Computed values

[r2SCAN] TaPd5Cu2 (space group I4/mmm): imaginary dielectric function ε_2 (interband only) at 0.5 eV = 37, imaginary dielectric function ε_2 (interband only) at 0.75 eV = 26, imaginary dielectric function ε_2 (interband only) at 1 eV = 31, imaginary dielectric function ε_2 (interband only) at 1.25 eV = 43, imaginary dielectric function ε_2 (interband only) at 1.5 eV = 45, imaginary dielectric function ε_2 (interband only) at 2 eV = 32
[r²SCAN+rVV10] C20H14MnO10 (space group P-1): Curie-Weiss temperature θ_CW = -1.2 K
[r²SCAN+rVV10] KLi3Ca4Cl12 (space group Im-3): electron effective mass = 0.46 m_0
[r2SCAN] Sr3PtAu (space group Cmmm): DOS at E_F = 0.38 per eV per atom
[r2SCAN] NbCoRu2 (space group P4/mmm): real permittivity ε′ at 633 nm = 1.9, imaginary permittivity ε″ at 633 nm = 40
[r2SCAN] La2PdIn2 (space group C2/m): spectral width of the hyperbolic regime = 0.00 eV, mean imaginary dielectric constant ε₂ due to interband transitions at wavelengths of 800 to 2500 nm = 32
[r2SCAN] Cu2Zn (space group Cmmm): spectral position of the reflectivity minimum = 460 nm, R_min at the reflectivity dip = 44 %
[r2SCAN] Ag6RuF12 (space group R-3): elastic tensor component C15 = -1.0 GPa